## (2×1) Si(100) with H on every dimer atom, one each, etch step (*Si)2SiF2 + HF(g) → (*Si)SiF3 + *SiH (HF breaking the Si-Si back bond; once the site has reacted with 1 HF), cell area 1.18 nm²
r2SCAN+rVV10 results
remark: this method missed its lab check on barriers
E<sub>a</sub> from the adsorbed state: 1.44 eV
energy of the transition state relative to the isolated reactants: 1.14 eV
reverse reaction barrier: 2.43 eV

## (101) face of α-cristobalite (SiO<sub>2</sub>) bearing 4.9 silicon–hydrogen bonds per square nanometer, reaction MoOCl4 → MoOCl4* (with its Mo=O added across a bond of the surface's Si, which opens), supercell area of 1.63 nm²
r2SCAN+rVV10 results
remark: this method missed its lab check on barriers
activation barrier relative to the adsorbed state: 1.51 eV
apparent barrier (transition state vs. separated reactants): 1.01 eV